DFT results

Cu$_2$Sr$_5$O$_8$ (space group No. 139) by r2SCAN+rVV10 -> density 5.49 g/cm³, energy above competing phases 36 meV/atom, cohesive energy 5.05 eV/atom